crystal	space group	theory	result
Ti$_{2}$NbZn	I4/mmm	DFT (PBEsol)	Θ$_{D}$ (elastic) 363.6 K
SrCo4Ge6	I-42m	DFT (PBEsol)	density of states within about 0.4 eV of the Fermi energy 0.434 states/eV per atom; isotropic shear modulus μ (Hill approximation) 70.54 GPa; modulus of elasticity (Hill average) 179.8 GPa; elastic stiffness c11 254.2 GPa; elastic stiffness c12 52.03 GPa; elastic stiffness c13 77.66 GPa